{"formula": "low-cristobalite SiO₂(101) (single-silanol coverage: 4.9 nm⁻²)", "case": "band of the Mo-Cl stretch of Cl bonded to Mo (one mode per cell) at the reacting site after the step O-MoCl4* + H2O → O-MoCl3(OH)* + HCl (earlier: MoCl5 binds at O-H and loses Cl as HCl), 1.6 nm² cell", "xc": "rev-vdW-DF2", "remark": "such values missed their lab check in r2SCAN+rVV10; the product may have lower forms; less sure, as it couples to atoms that were held", "ω_harm [cm-1]": 404}
{"formula": "clean Ru(0001)", "case": "band of the bend of CH bonded to two C and O (2 modes per cell) at the reacting site after the step AlMe2(OiPr) → AlMe(OiPr)* + Me*, 1.0 nm² cell", "xc": "r²SCAN+rVV10", "remark": "such values missed their lab check in r2SCAN+rVV10; the product may have lower forms", "mean harmonic wavenumber weighted by IR intensity [cm-1]": 1344}
{"formula": "β-Si₃N₄(0001) surface terminated with 6.0 NH₂ and 6.0 NH per nm²", "case": "band of the Si-C stretch of CH2 bonded to C and Si (2 modes per cell) at the reacting site after the step N-H* + Si(nPr)Cl3 → N-Si(nPr)Cl2* + HCl, 1.5 nm² cell", "xc": "r²SCAN+rVV10", "remark": "such values missed their lab check in r2SCAN+rVV10; the product may have lower forms", "mean harmonic wavenumber weighted by IR intensity [cm-1]": 739}
{"formula": "zincblende indium monophosphide", "case": "Be_In–Mg_In, charge 0, Cs symmetry, local vibrational mode: the 2nd highest of 11 found about its light atoms", "xc": "PBEsol at r²SCAN's lattice", "remark": "the defect has a further local mode, which wasn't calculated; further local modes may be missing", "harmonic wavenumber for a supercell of 64 lattice sites with single-k-point sampling [cm-1]": 534}
{"formula": "orthorhombic hafnium dioxide", "sg": "Pca2₁", "case": "Hᵢ–Oᵢ, charge -1, at a 3-fold site of O, C1 symmetry, local vibrational mode: the 2nd highest of 3, a bend or wag of H across its bond to O", "xc": "r²SCAN", "harmonic vibrational wavenumber [cm-1]": 1110, "ω_harm (¹⁶O→¹⁸O at defect O) [cm-1]": 1107}
{"formula": "Si(100)-(2×1), with one H on each dimer atom", "case": "band of the N-C stretch of CH2 bonded to C and N (mixed with the C-C stretch of CH3 bonded to C; the lower in wavenumber of 2 such; one mode per cell) at the reacting site after the step Si-H* + Hf(NEt2)4 → Si-Hf(NEt2)3* + HNEt2, 1.2 nm² cell", "xc": "PBEsol", "remark": "the product may have lower forms", "ω_harm [cm-1]": 858}
{"formula": "OH-terminated amorphous InGaZnO₄ (6.9 OH nm⁻²)", "case": "band of the Si-N stretch of NH bonded to C and Si (mixed with the rock of SiH2 bonded to N and O; one mode per cell) at the reacting site before the step O-H* + O-SiH2(NHtBu)* → (O)2SiH2* + tBuNH2 (earlier: SiH2(NHtBu)2 binds at O-H and loses NHtBu as tBuNH2), 1.2 nm² cell", "xc": "rev-vdW-DF2", "remark": "such values missed their lab check in r2SCAN+rVV10; one small patch, and a learned potential made the glass", "ω_harm [cm-1]": 597}
{"formula": "clean Rh(111)", "case": "band of the symmetric Rh-Si stretch of SiH bonded to three Rh (one mode per cell) at the reacting site after the step SiH2Cl* → SiH2* + Cl* (earlier: SiH2Cl2 dissociates at its bond to Cl), 1.0 nm² cell", "xc": "PBEsol", "remark": "such values missed their lab check in r2SCAN+rVV10; the product may have lower forms", "ω_harm [cm-1]": 435}
{"formula": "(101̄0) face of AlN whose topmost Al atoms each carry one NH₂ and whose topmost N atoms each carry one H", "case": "band of the rock of NH2 bonded to Al (mixed with the Al-N stretch of NH2 bonded to Al; the lower in wavenumber of 2 such; 2 modes per cell) at the reacting site before the step N-H* + N-Hf(NH2)3* → (N)2Hf(NH2)2* + NH3 (earlier: HfCl4 binds at N-H and loses Cl as HCl, then NH3 replaces the grafted group's Cl with NH2, releasing HCl (three times)), 0.9 nm² cell", "xc": "PBEsol", "remark": "another conformer than in r2SCAN+rVV10", "mean harmonic wavenumber weighted by IR intensity [cm-1]": 682}
{"formula": "clean Mo(110)", "case": "band of the in-plane vibration of H bonded to three Mo (mixed with the bend of CH bonded to two C and Mo; the higher in wavenumber of 2 such; one mode per cell) at the reacting site after the step C5H5* → C5H4* + H* (earlier: Cp is adsorbed alone), 1.1 nm² cell", "xc": "r²SCAN+rVV10", "remark": "such values missed their lab check in r2SCAN+rVV10; the product may have lower forms", "ω_harm [cm-1]": 853, "harmonic wavenumber with deuterium substituted for hydrogen [cm-1]": 606}
{"formula": "hexagonal gallium mononitride", "case": "Si_Ga–V_Ga, charge 0, C1 symmetry, local vibrational mode: the 2nd highest of 7, mostly of atoms other than the defect's Si", "xc": "PBEsol at r²SCAN's lattice", "remark": "the ground state's spin is unsure; may lie within the host's longitudinal optical band", "harmonic vibrational wavenumber [cm-1]": 739}
{"formula": "θ-TaN(0001), with a full layer of NH in the places of the next N", "case": "band of the antisymmetric Ta-N stretch of NH bonded to three Ta (mixed with the skeletal bend at NH bonded to three Ta; the higher in wavenumber of 2 such; 7 modes per cell), 0.9 nm² cell", "xc": "rev-vdW-DF2", "remark": "such values missed their lab check in r2SCAN+rVV10; an idealized termination", "mean harmonic wavenumber weighted by IR intensity [cm-1]": 500}
{"formula": "monoclinic ZrO2", "sg": "P21/c", "case": "Be on Zr's site, charge -2, C1 symmetry, local vibrational mode: the 2nd highest of 2", "xc": "r²SCAN", "remark": "its lab check passed, but had no case like this; may lie within the host's longitudinal optical band", "harmonic vibrational wavenumber [cm-1]": 853, "harmonic vibrational frequency with ¹⁸O substituted for ¹⁶O at an O site 1.55 Å from the defect Be atom [cm-1]": 839}